First-principles data

CoNi4AlSi4 in Cmmm by BLYP (remark: doubtful: it includes the strain energy of another functional's geometry) → ΔH_mix relative to CoNi4Al5 (Cmmm) and CoNi4Si5 (Cmmm) -17.73 meV atom⁻¹
(010)-oriented ordered In0.5Ga0.5P0.5As0.5 surface in Pm, #6, 10.2 Å thick by DFT-PBEsol → ionization energy 5.1 eV
ordered AgTiSi0.5Ge0.5 in Pmn2_1, #31 by DFT (r2SCAN) → unit-cell edge length a 3.814 Å, unit cell dimension b 6.520 Å, unit-cell edge length c 7.825 Å, crystallographic density D_x 7.035 g/cc, nearest-neighbor distance averaged over all atoms 2.534 Å, smallest interatomic separation 2.462 Å
ordered Hf0.25Ti0.75Si2 in Amm2, #38 by DFT (r2SCAN) → electronic density of states near the Fermi level (within about 0.4 eV) 0.261 states/eV per atom
(10-10)-oriented 2H-LiNbS2 surface in P6_3/mmc, #194, 14.4 Å thick by DFT-PBE → electron affinity (EA) 4.5 eV
HfSnGe2O8 in P2/m, #10 by HSE06@PBE → calculated bandgap 3.2 eV
CdZn5S6 in P3m1, #156, neutral V_{S} (site 1 of 6), supercell size: 36 atoms by DFT-PBE → calculated max. energy gap near E_F 1.618 eV, calculated gap between the highest occupied and lowest unoccupied levels 1.618 eV
lutetium tantalate in C2/m, #12 by DFT (r2SCAN) → unit-cell edge length a 13.34 Å, unit cell dimension b 3.957 Å, unit-cell edge length c 7.052 Å, crystallographic density D_x 7.826 g/cc, nearest-neighbor distance averaged over all atoms 1.964 Å, angle between the a and c axes of the conventional cell 106.8 ° [experiment: LuTaO4 (phase not stated): density 9.75 g/cm³]
ZrTiO4 in I-4m2, Nb substituting for Ti, under -1% of biaxial strain in the (001) plane, 1 in 5 by PET-OMat-S+D3(BJ) (machine-learned potential) → substitutional energy 1.7 eV
SnSiGe2 in P3m1, (11-20) surface, 4.1 Å film, hydrogen-capped by DFT (LDA) → electron affinity (EA) 2.8 eV
Hg2TeO4 in P2/c, #13 by r²SCAN+D3(BJ) → formation energy per atom -0.7 eV/atom
GeSi3C3Sn in Cm, #8 by DFT-PBEsol → average distance from Si to its 3 nearest neighbors 1.952 Å